Relaxed structures from a DFT study of these cases:
- tetrakis(dimethylamido)hafnium adsorbed on bare cubic TaN(100), distorted
- the reaction Hf(NMe2)4 → C8H23HfN4* + H* (by C-H scission, on the surface's metal atoms; Hf(NMe2)4 = tetrakis(dimethylamido)hafnium) on bare cubic TaN(100), distorted
- the reaction Hf(NMe2)4 → Hf(NMe2)3* + NMe2* (Hf(NMe2)4 = tetrakis(dimethylamido)hafnium) on bare cubic TaN(100), distorted
- the reaction Hf(NMe2)4 → C8H23HfN4* + H* (by C-H scission, with the H going to the surface's N; Hf(NMe2)4 = tetrakis(dimethylamido)hafnium) on bare cubic TaN(100), distorted

They can include metastable forms and reference structures, such as a clean host or a free molecule. Learned potentials proposed many of the starting structures, and made any amorphous part.

A slab (C8H24HfN52Ta48), relaxed in r2SCAN+rVV10 with the first 32 atoms held:
133
Lattice="12.4087 0 0 0 12.4087 0 0 0 27.5" pbc="T T F"
N 0 0 6
N 3.102 0 6
N 6.204 0 6
N 9.306 0 6
Ta 1.551 1.551 6
Ta 4.653 1.551 6
Ta 7.755 1.551 6
Ta 10.858 1.551 6
N 0 3.102 6
N 3.102 3.102 6
N 6.204 3.102 6
N 9.306 3.102 6
Ta 1.551 4.653 6
Ta 4.653 4.653 6
Ta 7.755 4.653 6
Ta 10.858 4.653 6
N 0 6.204 6
N 3.102 6.204 6
N 6.204 6.204 6
N 9.306 6.204 6
Ta 1.551 7.755 6
Ta 4.653 7.755 6
Ta 7.755 7.755 6
Ta 10.858 7.755 6
N 0 9.306 6
N 3.102 9.306 6
N 6.204 9.306 6
N 9.306 9.306 6
Ta 1.551 10.858 6
Ta 4.653 10.858 6
Ta 7.755 10.858 6
Ta 10.858 10.858 6
N 10.885 1.355 8.103
N 1.537 1.719 8.054
N 7.725 1.718 8.119
Ta 12.195 3.089 8.129
N 1.493 4.463 8.122
N 7.725 4.462 8.144
N 4.708 4.82 8.097
N 10.901 4.814 8.104
Ta 0.168 6.218 8.143
N 4.683 7.579 8.086
N 10.891 7.591 8.1
N 1.548 7.939 8.121
N 7.754 7.931 8.114
N 7.737 10.655 8.116
N 4.665 11.017 8.07
N 10.901 11.03 8.098
N 4.677 1.395 8.17
Ta 3.246 3.093 8.16
Ta 6.008 3.084 8.164
Ta 9.426 3.09 8.192
Ta 3.012 6.196 8.205
Ta 6.384 6.209 8.16
Ta 9.221 6.191 8.204
Ta 3.234 9.334 8.236
Ta 6.023 9.297 8.153
Ta 9.445 9.302 8.187
Ta 12.247 9.315 8.174
N 1.557 10.691 8.186
Ta 0.209 12.381 8.159
Ta 6.343 12.387 8.16
Ta 9.211 12.394 8.206
Ta 3.039 12.399 8.316
Ta 7.84 1.439 10.214
Ta 10.694 1.493 10.207
Ta 1.495 1.552 10.228
Ta 4.526 4.733 10.205
Ta 7.881 4.732 10.244
Ta 10.736 4.713 10.218
Ta 1.667 4.777 10.227
Ta 1.659 7.629 10.226
Ta 4.564 7.636 10.209
Ta 7.881 7.633 10.227
Ta 10.753 7.652 10.218
Ta 7.885 10.914 10.21
Ta 10.756 10.908 10.205
N 6.167 3.073 10.275
N 12.343 3.119 10.313
N 6.294 9.185 10.279
N 12.399 9.304 10.306
Ta 4.696 10.78 10.345
N 3.059 3.121 10.431
N 0 6.18 10.442
N 6.229 6.168 10.446
N 6.247 12.395 10.395
N 12.348 12.4 10.373
Ta 4.443 1.35 10.492
N 3.059 9.229 10.479
Ta 1.746 10.985 10.509
N 9.257 3.096 10.568
N 9.299 9.278 10.552
N 3.101 6.197 10.945
N 9.32 6.187 10.925
N 9.316 12.392 10.881
N 2.509 0.537 11.496
H 5.475 8.334 12.604
N 5.052 10.411 12.582
H 6.775 1.107 12.694
N 4.688 1.524 12.701
H 7.123 9.975 12.662
N 1.526 10.784 12.711
H 6.72 11.708 12.743
H 1.941 8.697 12.759
H 3.749 8.752 12.791
Hf 3.526 11.944 12.932
H 0.562 0.246 13.014
H 2.826 2.49 13.05
H 4.219 3.578 13.016
C 4.758 9.053 13.049
H 11.879 11.261 12.998
H 6.355 2.767 13.107
C 6.406 10.717 13.056
C 6.042 1.721 13.224
H 0.28 9.129 13.151
C 3.876 2.578 13.33
C 1.326 9.443 13.267
C 0.469 11.611 13.314
H 4.877 8.96 14.137
H 6.478 10.666 14.15
H 6.098 1.464 14.291
H 1.574 9.418 14.337
H 3.965 2.527 14.422
H 0.509 11.543 14.407
H 1.893 1.175 14.977
N 3.377 12.084 15.009
H 4.808 10.619 15.5
C 2.475 0.582 15.688
C 4.12 11.316 15.983
H 1.759 0.042 16.329
H 3.016 1.286 16.34
H 3.455 10.723 16.633
H 4.718 11.962 16.647

A slab (C8H24HfN52Ta48), relaxed in r2SCAN+rVV10 with the first 32 atoms held:
133
Lattice="12.4087 0 0 0 12.4087 0 0 0 27.5" pbc="T T F"
N 0 0 6
N 3.102 0 6
N 6.204 0 6
N 9.306 0 6
Ta 1.551 1.551 6
Ta 4.653 1.551 6
Ta 7.755 1.551 6
Ta 10.858 1.551 6
N 0 3.102 6
N 3.102 3.102 6
N 6.204 3.102 6
N 9.306 3.102 6
Ta 1.551 4.653 6
Ta 4.653 4.653 6
Ta 7.755 4.653 6
Ta 10.858 4.653 6
N 0 6.204 6
N 3.102 6.204 6
N 6.204 6.204 6
N 9.306 6.204 6
Ta 1.551 7.755 6
Ta 4.653 7.755 6
Ta 7.755 7.755 6
Ta 10.858 7.755 6
N 0 9.306 6
N 3.102 9.306 6
N 6.204 9.306 6
N 9.306 9.306 6
Ta 1.551 10.858 6
Ta 4.653 10.858 6
Ta 7.755 10.858 6
Ta 10.858 10.858 6
Ta 9.18 0.034 8.109
N 4.609 1.377 8.103
N 10.887 1.366 8.143
N 1.596 1.727 8.104
N 7.744 1.735 8.145
Ta 9.455 3.058 8.107
N 1.607 4.462 8.098
N 7.787 4.509 8.108
N 10.826 4.809 8.136
N 4.62 4.85 8.084
Ta 9.165 6.259 8.123
N 4.624 7.574 8.1
N 10.886 7.577 8.136
N 1.598 7.935 8.093
Ta 9.419 9.247 8.121
N 1.607 10.663 8.094
N 7.784 10.705 8.133
N 10.824 10.996 8.141
N 4.605 11.052 8.089
Ta 6.294 0.011 8.224
Ta 3.329 3.115 8.173
Ta 6.045 3.129 8.204
Ta 12.33 3.098 8.226
Ta 0.157 6.191 8.191
Ta 2.911 6.2 8.178
N 7.713 7.916 8.151
Ta 3.332 9.303 8.155
Ta 6.054 9.297 8.234
Ta 12.329 9.302 8.228
Ta 0.154 12.391 8.192
Ta 2.887 12.404 8.161
Ta 6.267 6.225 8.295
Ta 4.787 1.443 10.223
Ta 7.636 1.432 10.24
Ta 1.426 1.628 10.225
Ta 10.98 1.661 10.238
Ta 10.987 4.531 10.234
Ta 1.412 4.561 10.217
Ta 7.67 4.741 10.203
Ta 1.416 7.831 10.207
Ta 10.992 7.875 10.239
Ta 10.985 10.743 10.237
Ta 1.42 10.785 10.214
Ta 4.782 10.962 10.206
Ta 7.642 11 10.233
N 3.121 3.086 10.347
N 9.314 3.101 10.343
N 9.331 6.19 10.316
Ta 4.745 7.714 10.346
N 3.117 9.327 10.302
N 9.316 9.308 10.345
N 3.063 0.001 10.366
N 9.315 0.005 10.355
Ta 4.748 4.705 10.369
N 3.042 6.196 10.354
Ta 7.662 7.648 10.407
N 6.261 3.079 10.494
N 12.374 6.196 10.544
N 6.268 9.354 10.517
N 12.374 12.405 10.55
N 0.016 3.094 10.94
N 0.024 9.31 10.934
N 6.205 -0.001 10.962
N 6.31 6.058 11.113
N 4.373 8.054 12.645
N 4.687 4.611 12.673
H 2.599 5.004 12.734
H 2.623 6.857 12.667
N 7.833 7.563 12.694
H 2.336 8.608 12.744
H 4.04 10.143 12.662
H 8.554 5.565 12.898
H 9.816 6.787 12.869
H 5.734 9.667 12.905
H 7.623 9.669 12.887
H 5.242 2.567 12.955
H 6.585 3.699 13.007
Hf 5.818 6.558 13.056
C 2.991 7.792 13.08
C 4.708 9.4 13.134
H 3.05 3.359 13.162
C 8.795 6.586 13.225
H 9.231 9.06 13.24
C 5.533 3.577 13.287
C 3.353 4.41 13.254
C 8.162 8.838 13.346
H 2.913 7.753 14.175
H 4.543 9.482 14.216
H 3.329 4.677 14.32
H 8.798 6.607 14.32
H 5.449 3.61 14.379
H 7.925 8.812 14.42
H 7.609 4.632 15.122
N 6.173 6.167 15.052
H 4.744 7.68 15.422
C 7.024 5.264 15.792
C 5.397 6.986 15.965
H 6.438 4.603 16.448
H 7.73 5.809 16.438
H 4.75 6.378 16.615
H 6.038 7.597 16.619

A slab (C8H24HfN52Ta48), relaxed in r2SCAN+rVV10 with the first 32 atoms held:
133
Lattice="12.4087 0 0 0 12.4087 0 0 0 27.5" pbc="T T F"
N 0 0 6
N 3.102 0 6
N 6.204 0 6
N 9.306 0 6
Ta 1.551 1.551 6
Ta 4.653 1.551 6
Ta 7.755 1.551 6
Ta 10.858 1.551 6
N 0 3.102 6
N 3.102 3.102 6
N 6.204 3.102 6
N 9.306 3.102 6
Ta 1.551 4.653 6
Ta 4.653 4.653 6
Ta 7.755 4.653 6
Ta 10.858 4.653 6
N 0 6.204 6
N 3.102 6.204 6
N 6.204 6.204 6
N 9.306 6.204 6
Ta 1.551 7.755 6
Ta 4.653 7.755 6
Ta 7.755 7.755 6
Ta 10.858 7.755 6
N 0 9.306 6
N 3.102 9.306 6
N 6.204 9.306 6
N 9.306 9.306 6
Ta 1.551 10.858 6
Ta 4.653 10.858 6
Ta 7.755 10.858 6
Ta 10.858 10.858 6
Ta 9.137 0.045 8.105
N 4.577 1.396 8.097
N 10.867 1.365 8.135
N 1.597 1.734 8.099
N 7.72 1.74 8.149
Ta 9.45 3.063 8.111
N 1.63 4.513 8.093
N 7.79 4.498 8.12
N 10.81 4.811 8.134
N 4.667 4.887 8.06
Ta 9.166 6.252 8.132
N 4.675 7.566 8.061
N 10.894 7.556 8.105
N 1.543 7.92 8.069
N 7.715 7.965 8.087
Ta 9.448 9.264 8.136
N 1.568 10.639 8.097
N 7.795 10.709 8.136
N 4.547 11.034 8.102
N 10.799 11.023 8.121
Ta 6.264 0.011 8.213
Ta 6.044 3.137 8.219
Ta 12.325 3.093 8.201
Ta 3.315 3.172 8.173
Ta 0.191 6.194 8.222
Ta 3.272 9.241 8.184
Ta 6.028 9.343 8.19
Ta 12.289 9.286 8.242
Ta 0.12 12.388 8.2
Ta 2.865 12.395 8.151
Ta 6.327 6.224 8.278
Ta 2.961 6.247 8.366
Ta 4.766 1.439 10.225
Ta 7.62 1.454 10.242
Ta 1.406 1.61 10.221
Ta 10.958 1.641 10.237
Ta 1.353 4.49 10.226
Ta 10.951 4.517 10.225
Ta 7.671 4.74 10.211
Ta 7.729 7.657 10.188
Ta 10.916 7.851 10.202
Ta 10.936 10.782 10.211
Ta 1.461 10.873 10.197
Ta 4.774 10.979 10.206
Ta 7.626 11.012 10.234
N 3.079 3.04 10.348
Ta 4.668 4.573 10.321
Ta 4.77 7.861 10.313
N 3.05 0.018 10.39
N 9.298 0.015 10.361
N 9.292 3.09 10.362
N 9.327 6.171 10.39
Ta 1.422 7.744 10.356
N 9.296 9.332 10.378
N 3.113 9.389 10.381
N 6.302 9.374 10.437
N 6.245 3.079 10.536
N 12.326 6.159 10.474
N 3.071 6.175 10.585
N 6.153 6.206 10.597
N 12.35 12.404 10.593
N 0.002 9.34 10.672
N 6.198 0.014 10.994
N 12.379 3.069 10.98
N 4.434 4.536 12.58
N 1.478 7.507 12.615
N 4.935 8.132 12.64
H 3.791 9.917 12.594
Hf 3.485 6.565 12.74
H 7.034 8.403 12.712
H 3.754 2.529 12.826
H 2.47 3.729 12.825
H 5.54 10.146 12.821
H 6.516 4.883 12.85
H 0.573 5.596 12.911
H 1.975 9.56 12.852
H 6.498 6.734 12.993
H 11.863 6.951 12.975
C 3.504 3.551 13.148
C 4.678 9.515 13.076
C 0.474 6.636 13.242
C 6.256 7.775 13.181
H 5.971 3.283 13.315
C 5.692 4.343 13.32
C 1.403 8.78 13.353
H 0.365 9.128 13.395
H 3.542 3.579 14.24
H 4.542 9.582 14.162
H 0.572 6.673 14.33
H 6.309 7.961 14.259
H 5.592 4.677 14.362
H 1.775 8.661 14.38
N 3.302 6.374 14.819
H 1.853 4.828 14.914
H 4.621 7.954 15.3
C 2.461 5.456 15.565
C 3.998 7.205 15.783
H 3.058 4.789 16.209
H 1.774 6 16.233
H 4.65 6.608 16.442
H 3.292 7.739 16.438

A slab (C8H24HfN52Ta48), relaxed in r2SCAN+rVV10 with the first 32 atoms held:
133
Lattice="12.4087 0 0 0 12.4087 0 0 0 27.5" pbc="T T F"
N 0 0 6
N 3.102 0 6
N 6.204 0 6
N 9.306 0 6
Ta 1.551 1.551 6
Ta 4.653 1.551 6
Ta 7.755 1.551 6
Ta 10.858 1.551 6
N 0 3.102 6
N 3.102 3.102 6
N 6.204 3.102 6
N 9.306 3.102 6
Ta 1.551 4.653 6
Ta 4.653 4.653 6
Ta 7.755 4.653 6
Ta 10.858 4.653 6
N 0 6.204 6
N 3.102 6.204 6
N 6.204 6.204 6
N 9.306 6.204 6
Ta 1.551 7.755 6
Ta 4.653 7.755 6
Ta 7.755 7.755 6
Ta 10.858 7.755 6
N 0 9.306 6
N 3.102 9.306 6
N 6.204 9.306 6
N 9.306 9.306 6
Ta 1.551 10.858 6
Ta 4.653 10.858 6
Ta 7.755 10.858 6
Ta 10.858 10.858 6
N 4.618 1.359 8.102
N 10.844 1.397 8.147
N 1.595 1.744 8.096
N 7.777 1.719 8.132
Ta 9.443 3.134 8.112
N 1.607 4.476 8.105
N 7.751 4.491 8.147
N 4.59 4.828 8.102
N 10.87 4.837 8.139
Ta 9.158 6.181 8.123
N 4.614 7.567 8.084
N 10.837 7.597 8.139
N 7.77 7.909 8.126
N 1.598 7.958 8.094
Ta 9.453 9.334 8.112
N 1.603 10.682 8.102
N 7.756 10.683 8.149
N 4.61 11.041 8.1
N 10.864 11.041 8.15
Ta 9.174 12.394 8.113
Ta 0.154 0.01 8.196
Ta 2.895 0.01 8.165
Ta 3.319 3.083 8.159
Ta 6.064 3.112 8.198
Ta 12.327 3.109 8.23
Ta 0.153 6.217 8.194
Ta 2.893 6.221 8.167
Ta 6.277 6.199 8.244
Ta 3.329 9.302 8.172
Ta 6.048 9.29 8.206
Ta 12.324 9.315 8.226
Ta 6.296 12.406 8.228
Ta 7.632 1.429 10.231
Ta 4.775 1.452 10.222
Ta 1.434 1.627 10.218
Ta 10.99 1.666 10.242
Ta 10.986 4.541 10.235
Ta 1.422 4.569 10.222
Ta 4.787 4.759 10.215
Ta 7.633 7.648 10.217
Ta 1.427 7.836 10.217
Ta 10.992 7.877 10.238
Ta 10.985 10.745 10.243
Ta 1.425 10.785 10.222
Ta 4.779 10.949 10.222
Ta 7.632 10.982 10.244
N 3.141 3.112 10.335
N 9.318 3.097 10.334
N 3.059 6.194 10.348
N 9.323 6.216 10.322
N 3.118 9.323 10.338
N 9.318 9.305 10.334
N 3.065 0 10.377
N 9.304 0.002 10.353
Ta 7.655 4.755 10.392
Ta 4.747 7.693 10.369
N 6.222 3.087 10.503
N 12.377 6.205 10.547
N 6.264 9.326 10.52
N 12.375 0.005 10.553
N 6.192 0.003 10.946
N 0.029 3.098 10.931
N 0.024 9.312 10.928
N 6.21 6.239 11.119
H 3.738 4.4 12.686
N 7.863 4.692 12.685
N 4.559 7.812 12.661
H 9.959 4.325 12.826
H 9.501 6.039 12.805
H 2.924 6.464 12.815
H 8.722 8.105 12.792
H 2.462 8.18 12.795
H 4.147 9.899 12.794
H 8.289 2.612 12.87
H 6.569 3.037 13.004
H 5.865 9.458 12.965
C 9.202 5.058 13.166
Hf 6.207 6.249 13.202
C 3.221 7.455 13.151
C 4.85 9.147 13.202
C 7.577 3.365 13.252
H 4.234 3.066 13.727
C 3.972 4.137 13.727
C 8.454 8.34 13.83
H 8.207 9.414 13.852
H 3.182 7.477 14.248
H 7.684 3.376 14.345
H 3.038 4.252 14.299
N 5.037 4.958 14.252
H 9.24 5.061 14.264
N 7.353 7.526 14.289
H 4.723 9.166 14.293
H 9.358 8.194 14.441
C 5.34 4.603 15.623
C 6.977 7.873 15.646
H 5.556 3.528 15.717
H 6.77 8.949 15.738
H 6.223 5.139 15.985
H 6.067 7.345 15.952
H 4.505 4.831 16.302
H 7.768 7.625 16.369

A slab (C8H24HfN52Ta48), relaxed in r2SCAN+rVV10 with the first 32 atoms held:
133
Lattice="12.4087 0 0 0 12.4087 0 0 0 27.5" pbc="T T F"
N 0 0 6
N 3.102 0 6
N 6.204 0 6
N 9.306 0 6
Ta 1.551 1.551 6
Ta 4.653 1.551 6
Ta 7.755 1.551 6
Ta 10.858 1.551 6
N 0 3.102 6
N 3.102 3.102 6
N 6.204 3.102 6
N 9.306 3.102 6
Ta 1.551 4.653 6
Ta 4.653 4.653 6
Ta 7.755 4.653 6
Ta 10.858 4.653 6
N 0 6.204 6
N 3.102 6.204 6
N 6.204 6.204 6
N 9.306 6.204 6
Ta 1.551 7.755 6
Ta 4.653 7.755 6
Ta 7.755 7.755 6
Ta 10.858 7.755 6
N 0 9.306 6
N 3.102 9.306 6
N 6.204 9.306 6
N 9.306 9.306 6
Ta 1.551 10.858 6
Ta 4.653 10.858 6
Ta 7.755 10.858 6
Ta 10.858 10.858 6
N 4.612 1.368 8.094
N 10.832 1.396 8.142
N 1.61 1.745 8.096
N 7.785 1.705 8.129
Ta 9.441 3.137 8.107
N 1.596 4.473 8.094
N 4.613 4.838 8.106
N 10.87 4.837 8.133
Ta 9.152 6.175 8.125
N 4.587 7.575 8.089
N 10.828 7.6 8.137
N 7.783 7.914 8.144
N 1.605 7.954 8.106
Ta 9.445 9.343 8.115
N 1.589 10.684 8.1
N 4.617 11.047 8.101
N 10.885 11.038 8.145
Ta 9.181 12.371 8.114
Ta 0.155 0.017 8.198
Ta 2.897 0.006 8.162
Ta 3.332 3.11 8.168
Ta 6.059 3.12 8.226
Ta 12.327 3.104 8.22
N 7.737 4.491 8.156
Ta 0.148 6.223 8.187
Ta 2.886 6.208 8.159
Ta 3.313 9.328 8.161
Ta 6.054 9.294 8.191
Ta 12.323 9.311 8.233
N 7.743 10.675 8.152
Ta 6.297 12.396 8.227
Ta 6.272 6.176 8.252
Ta 4.771 1.442 10.213
Ta 7.625 1.408 10.225
Ta 1.427 1.628 10.218
Ta 10.994 1.669 10.236
Ta 10.998 4.542 10.225
Ta 1.419 4.572 10.212
Ta 7.619 7.645 10.249
Ta 4.772 7.664 10.213
Ta 1.423 7.853 10.222
Ta 10.982 7.88 10.237
Ta 1.434 10.797 10.221
Ta 10.978 10.751 10.242
Ta 4.77 10.943 10.221
Ta 7.627 10.968 10.249
N 3.122 3.101 10.321
N 9.324 3.11 10.305
N 3.06 6.219 10.323
N 9.32 6.223 10.314
N 9.31 9.309 10.348
N 3.06 0.002 10.386
N 9.303 0 10.353
Ta 4.76 4.742 10.371
Ta 7.666 4.756 10.377
N 3.137 9.302 10.358
N 6.242 3.062 10.526
N 12.38 6.218 10.542
N 6.235 9.317 10.517
N 12.372 0.007 10.554
N 0.029 3.102 10.935
N 0.021 9.32 10.916
N 6.186 12.4 10.948
N 6.16 6.333 11.155
N 4.475 4.695 12.642
H 8.87 2.622 12.668
N 8.092 4.591 12.678
H 10.221 4.655 12.713
H 3.285 2.956 12.841
H 9.428 6.238 12.823
H 5.029 2.663 12.893
H 2.422 5.244 12.881
H 3.543 6.598 12.863
H 7.13 2.719 12.981
H 4.917 8.544 12.964
C 9.351 5.196 13.132
C 8.089 3.204 13.174
C 4.24 3.356 13.2
C 3.429 5.563 13.2
Hf 6.351 5.7 13.263
H 6.24 9.675 13.251
C 5.744 8.777 13.648
N 6.652 7.663 13.772
H 8.435 8.749 14.127
H 8.292 3.179 14.248
H 9.441 5.12 14.223
H 4.211 3.388 14.293
H 3.455 5.536 14.298
C 7.782 8.01 14.615
H 5.296 9.045 14.619
H 8.385 7.128 14.846
H 6.342 3.004 15.132
N 6.124 5.109 15.269
H 7.458 8.437 15.575
C 6.173 3.788 15.868
H 5.655 7.06 15.927
C 5.757 6.049 16.318
H 5.233 3.546 16.391
H 6.973 3.718 16.621
H 4.799 5.768 16.783
H 6.504 6.067 17.128

A slab (C8H24HfN52Ta48), relaxed in r2SCAN+rVV10 with the first 32 atoms held:
133
Lattice="12.4087 0 0 0 12.4087 0 0 0 27.5" pbc="T T F"
N 0 0 6
N 3.102 0 6
N 6.204 0 6
N 9.306 0 6
Ta 1.551 1.551 6
Ta 4.653 1.551 6
Ta 7.755 1.551 6
Ta 10.858 1.551 6
N 0 3.102 6
N 3.102 3.102 6
N 6.204 3.102 6
N 9.306 3.102 6
Ta 1.551 4.653 6
Ta 4.653 4.653 6
Ta 7.755 4.653 6
Ta 10.858 4.653 6
N 0 6.204 6
N 3.102 6.204 6
N 6.204 6.204 6
N 9.306 6.204 6
Ta 1.551 7.755 6
Ta 4.653 7.755 6
Ta 7.755 7.755 6
Ta 10.858 7.755 6
N 0 9.306 6
N 3.102 9.306 6
N 6.204 9.306 6
N 9.306 9.306 6
Ta 1.551 10.858 6
Ta 4.653 10.858 6
Ta 7.755 10.858 6
Ta 10.858 10.858 6
Ta 2.932 0.041 8.114
N 4.69 1.401 8.14
N 10.819 1.409 8.11
N 1.527 1.735 8.128
N 7.731 1.757 8.062
Ta 3.298 3.085 8.131
Ta 6.036 3.178 8.087
N 1.591 4.47 8.113
N 10.842 4.867 8.112
N 4.668 7.576 8.067
N 10.955 7.579 8.073
N 7.619 7.876 8.069
N 1.536 7.976 8.081
Ta 3.283 9.289 8.148
N 1.608 10.708 8.12
N 7.776 10.652 8.101
N 10.732 10.973 8.126
N 4.611 11.058 8.084
Ta 6.338 -0.001 8.192
Ta 9.147 0.008 8.205
Ta 9.473 3.14 8.154
Ta 12.273 3.114 8.216
N 7.793 4.576 8.178
N 4.58 4.812 8.209
Ta 0.172 6.21 8.22
Ta 2.963 6.243 8.173
Ta 9.168 6.301 8.158
Ta 9.401 9.188 8.174
Ta 12.28 9.358 8.187
Ta 0.058 12.405 8.188
Ta 6.028 9.277 8.257
Ta 6.257 6.183 8.44
Ta 7.836 1.472 10.148
Ta 1.382 1.45 10.233
Ta 10.953 1.472 10.246
N 6.191 2.929 10.194
Ta 10.948 4.596 10.201
Ta 1.473 4.68 10.198
Ta 1.498 7.686 10.183
Ta 10.898 7.805 10.178
Ta 4.73 10.77 10.179
Ta 7.798 10.943 10.184
Ta 1.4 10.972 10.224
Ta 10.964 10.974 10.237
N 3.068 0.002 10.344
N 3.128 3.098 10.314
Ta 7.806 7.808 10.341
N 3.019 9.405 10.332
N 9.302 3.113 10.388
Ta 7.683 4.815 10.437
N 3.052 6.171 10.442
N 9.388 6.176 10.388
Ta 4.618 7.79 10.354
N 9.406 9.413 10.416
N 6.214 0.008 10.502
Ta 4.64 1.571 10.477
Ta 4.777 4.831 10.474
N 0.019 9.318 10.545
N 6.288 9.364 10.5
N 9.34 0.003 10.597
N 0.026 3.082 10.635
N 12.372 6.2 10.622
N 12.405 0.007 11.008
N 6.257 4.881 11.847
N 4.632 1.661 12.475
N 8.02 7.89 12.586
N 4.424 8.036 12.599
H 5.228 10.001 12.638
H 6.64 1.087 12.738
H 2.592 2.141 12.701
Hf 6.19 6.713 12.688
H 2.317 7.775 12.822
H 7.22 9.841 12.791
H 3.458 9.907 12.842
H 9.105 6.091 12.911
H 10.101 7.55 12.906
H 3.279 6.292 12.986
C 4.413 9.42 13.085
H 8.954 9.718 13.117
C 9.116 7.142 13.206
C 3.273 7.362 13.207
C 7.99 9.206 13.233
C 5.828 1.567 13.29
C 3.509 2.071 13.291
H 6.166 2.563 13.604
H 3.684 3.057 13.749
H 3.333 1.352 14.104
H 5.642 0.967 14.192
H 4.542 9.478 14.173
H 9.053 7.204 14.299
H 3.267 7.499 14.294
H 7.782 9.109 14.308
H 7.161 4.506 14.385
N 6.168 6.331 14.73
C 6.782 5.108 15.215
H 5.268 8.069 15.494
H 6.066 4.485 15.776
C 5.702 7.128 15.838
H 7.626 5.318 15.892
H 4.932 6.604 16.429
H 6.518 7.378 16.535

A slab (C8H24HfN52Ta48), relaxed in r2SCAN+rVV10 with the first 32 atoms held:
133
Lattice="12.4087 0 0 0 12.4087 0 0 0 27.5" pbc="T T F"
N 0 0 6
N 3.102 0 6
N 6.204 0 6
N 9.306 0 6
Ta 1.551 1.551 6
Ta 4.653 1.551 6
Ta 7.755 1.551 6
Ta 10.858 1.551 6
N 0 3.102 6
N 3.102 3.102 6
N 6.204 3.102 6
N 9.306 3.102 6
Ta 1.551 4.653 6
Ta 4.653 4.653 6
Ta 7.755 4.653 6
Ta 10.858 4.653 6
N 0 6.204 6
N 3.102 6.204 6
N 6.204 6.204 6
N 9.306 6.204 6
Ta 1.551 7.755 6
Ta 4.653 7.755 6
Ta 7.755 7.755 6
Ta 10.858 7.755 6
N 0 9.306 6
N 3.102 9.306 6
N 6.204 9.306 6
N 9.306 9.306 6
Ta 1.551 10.858 6
Ta 4.653 10.858 6
Ta 7.755 10.858 6
Ta 10.858 10.858 6
N 4.551 1.376 8.094
N 10.747 1.388 8.093
N 1.572 1.752 8.124
N 7.783 1.763 8.114
N 1.543 4.457 8.058
N 7.711 4.471 8.134
N 4.693 4.85 8.071
N 10.986 4.834 8.091
Ta 6.38 6.212 8.133
N 4.681 7.56 8.06
N 10.974 7.575 8.094
N 1.57 7.945 8.081
N 7.722 7.943 8.136
N 7.78 10.649 8.12
N 1.578 10.656 8.116
N 4.552 11.031 8.089
N 10.756 11.013 8.096
Ta 0.049 0.002 8.181
Ta 2.88 -0.001 8.158
Ta 6.266 0.002 8.177
Ta 9.085 0 8.153
Ta 6.022 3.094 8.171
Ta 12.247 3.07 8.171
Ta 3.268 3.151 8.182
Ta 9.47 3.151 8.16
Ta 0.264 6.211 8.183
Ta 9.264 6.205 8.177
Ta 3.278 9.252 8.219
Ta 6.029 9.312 8.179
Ta 9.471 9.258 8.162
Ta 12.261 9.33 8.162
Ta 2.998 6.19 8.366
Ta 4.764 1.445 10.206
Ta 1.425 1.457 10.224
Ta 7.647 1.458 10.212
Ta 10.966 1.452 10.21
Ta 10.742 4.745 10.203
Ta 7.929 4.767 10.223
Ta 7.921 7.64 10.225
Ta 10.733 7.659 10.207
Ta 1.435 10.994 10.216
Ta 4.769 10.974 10.207
Ta 7.642 10.955 10.219
Ta 10.97 10.977 10.211
Ta 1.631 4.753 10.336
Ta 1.537 7.713 10.348
Ta 4.695 7.842 10.316
N 3.079 0.007 10.443
N 3.081 3.01 10.364
N 9.295 3.045 10.402
N 6.266 3.115 10.385
N 12.397 3.148 10.389
Ta 4.66 4.582 10.354
N 6.267 6.194 10.352
N 12.366 6.194 10.37
N 6.287 9.299 10.417
N 12.383 9.281 10.377
N 3.078 9.408 10.38
N 9.303 9.363 10.394
N 9.28 0.001 10.451
N 3.216 6.263 10.605
N 6.21 0.009 10.924
N 12.395 0.011 10.942
N 9.345 6.196 10.977
H 1.583 5.023 12.162
N 4.753 4.545 12.502
N 4.814 7.858 12.536
H 6.889 4.608 12.636
N 1.31 7.664 12.564
H 3.855 9.758 12.587
H 6.369 6.436 12.721
H 11.588 7.701 12.674
H 2.122 9.629 12.683
H 3.107 3.2 12.845
H 12.315 6.08 12.817
H 6.909 8.128 12.784
Hf 3.141 6.199 12.887
H 5.558 9.771 13.047
H 6.144 3.092 13.149
C 6.011 4.182 13.147
C 0.045 7.125 13.075
C 6.108 7.419 13.077
C 4.622 9.2 13.117
H 0.422 9.511 13.117
C 1.392 9.001 13.184
C 3.615 4.065 13.278
H 6.033 4.54 14.183
H 12.397 7.241 14.163
H 6.098 7.405 14.173
H 1.672 8.923 14.241
H 4.337 9.157 14.173
H 3.902 3.868 14.316
H 1.576 5.345 14.508
N 3.226 6.626 14.889
C 2.103 5.834 15.35
H 4.769 7.807 15.672
H 1.352 6.441 15.878
H 2.412 5.01 16.011
C 3.897 7.245 15.999
H 3.239 7.939 16.547
H 4.242 6.495 16.729
